{"formula": "Sc2C", "sg": "P-3m1", "case": "+0.5% biaxial strain in the (0001) plane", "xc": "r²SCAN", "lattice strain Δd/d0 of the (0001) planes [%]": -0.095}
{"formula": "CdHgZn4Se2Te4", "sg": "C2", "xc": "DFT-LDA", "remark": "doubtful: it includes the strain energy of another functional's geometry", "ΔE_mix vs. Imm2 HgZn₂SeTe₂ and Imm2 CdZn₂SeTe₂ [meV per atom]": 0.149}